Computed values

| compound | symmetry | method | remark | formation energy referenced to the Immm phases of TiNb5Co6 and TiNb5Ni6 [meV per atom] |
|---|---|---|---|---|
| TiNb5Co4Ni2 | Imm2 | PBEsol | doubtful: the cell and its end members may not have kept one structure | 4.966 |